When P21/c Ca3WO6(001) on Pnma CaH2(001), fit 2 is calculated with r²SCAN+rVV10, the ideal work of separation is 1.13 J m-2, the shortest film–substrate distance is 1.91 Å and the interfacial dipole shift is 0.512 eV.

When YGe (001) [Cmcm] on an InGaN2 (010) [Pmc2_1] [wurtzite (10-10)] substrate is calculated with r²SCAN+rVV10, the shortest film–substrate distance is 2.23 Å and the interfacial dipole shift is -0.690 eV.

When MnCo8 in I4/mmm is calculated with DFT-r2SCAN, the total magnetic moment per atom is 2.00 μB per atom.

We ran r²SCAN+rVV10 with HSE06 band edges on Fm-3m NdSb(100) on P42/mnm SnO2(100) (remark: this method failed a lab check: a barrier's change between two metals on one substrate; 4f levels left out) and found that its n-type Schottky barrier height is -0.569 eV and its p-type Schottky barrier height is 3.42 eV.

We ran r²SCAN+rVV10 on KErS2 (0001) [R-3m] on an Ag3AsS4 (010) [Pmn2_1] substrate and found that its ideal work of separation is 0.385 J m-2, its shortest film–substrate distance is 3.30 Å and its interfacial dipole shift is -3.24 eV.

We ran r²SCAN+rVV10 with HSE06 band edges on the CdS (110) [F-43m]/HgCdTe2 (100) [P-4m2] [zincblende (110)] heterointerface and found that its VBM of CdS relative to HgCdTe2 is -1.01 eV and its CBM of CdS relative to HgCdTe2 is 0.670 eV.

We ran r²SCAN+rVV10 on OsP2 (010) [Pnnm] on a CuGaSe2 (103) [I-42d] substrate, lattice match 2 and found that its ideal work of separation is 1.17 J m-2, its shortest film–substrate distance is 2.15 Å and its interfacial dipole shift is -0.109 eV.

When P63/mmc Zr3Al3C5(0001) on Pm-3m ScF3(100) is calculated with r²SCAN+rVV10, the shortest film–substrate distance is 1.73 Å and the interfacial dipole shift is -2.13 eV.